With r2SCAN+rVV10, we obtain for a w-Ga0.67Sc0.33N(0001) capacitor (Pd(111) electrodes, shorted, V = 0) (8 cation layers thick, ordered alloy with minority cations in zigzag chains, fcc Pd strained to match the film, abrupt interfaces, single domain) (remark: not checked against measurements) an out-of-plane zero-field polarization of the structure in the film's middle (counted from the layered hexagonal structure) of 114.4 μC/cm², an electric displacement field in the film's middle of 113.9 μC/cm², an out-of-plane strain in the film's middle (relative to the bulk at the same in-plane lattice) of 0.0 % and a mean out-of-plane polar cation-anion offset in the bulk of 0.58 Å.